AlMnSi (No. 107), nitrogen substituting for silicon (N_Si), at the defect's most favorable μ limit by r2SCAN with HSE06 band edges (remark: further charges may be stable) → defect formation energy at mid-gap 5.69 eV
Bi2Ti2O7 (C2/m), Sn on Bi's site, in the growth that favours it most by r2SCAN with HSE06 band edges → defect formation energy at mid-gap 0.43 eV